| formula | case | theory | remark | result |
|---|---|---|---|---|
| H-terminated Si(111) (one H per surface Si atom) | band of the bend of SiH bonded to three Si (10 modes per cell) at the reacting site before the step Si-H* + SiMe3(NMe2) → Si-SiMe3* + HNMe2, in-plane cell area of 1.2 nm² | r²SCAN+rVV10 | not checked against measurements; this method's intensities are noisy on Si and Ge, and weak ones by twofold or more | infrared intensity per cell for polarization perpendicular to the surface 0.0 km/mol |
| β-Si3N4(0001) with 6.0 NH2 and 6.0 NH per nm² | band of the scissor of NH2 bonded to Hf and Si (the lower in wavenumber of 2 such; 2 modes per cell) at the reacting site after the step N-H* + Hf(OMe)4 → N-Hf(OMe)3* + MeOH, 1.5 nm² cell | r²SCAN+rVV10 | not checked against measurements; the product may have lower forms | infrared intensity per cell for polarization perpendicular to the surface 34 km/mol |
| α-cristobalite SiO2(101) with 4.9 single silanols per nm² | band of the O-H stretch of weakly hydrogen-bonded OH bonded to Si (one mode per cell) at the reacting site before the step O-HfCl3* + H2S → O-HfCl2(SH)* + HCl (earlier: HfCl4 binds at O-H and loses Cl as HCl), 1.6 nm² cell | r²SCAN+rVV10 | not checked against measurements | infrared intensity per cell for polarization perpendicular to the surface 110 km/mol |
| HfO2(-111) (monoclinic, clean surface) | band of the rock of CH3 bonded to Si (mixed with the antisymmetric Si-C stretch of CH3 bonded to Si; the 3rd highest in wavenumber of 3 such; 3 modes per cell) at the reacting site after the step SiMe3(NMe2) → SiMe3* + NMe2*, in-plane cell area of 1.3 nm² | rev-vdW-DF2 | not checked against measurements; the product may have lower forms | infrared intensity per cell for polarization perpendicular to the surface 0.3 km/mol |
| α-Al2O3(0001) surface without adsorbates | band of the torsion of CH3 bonded to Si (2 modes per cell) at the reacting site after the step SiMe3(NMe2) → SiMe3* + NMe2*, in-plane cell area of 1.4 nm² | PBEsol | not checked against measurements; the product may have lower forms; rough, from few k-points | total in-plane IR intensity per cell (both components added) 3.2 km/mol |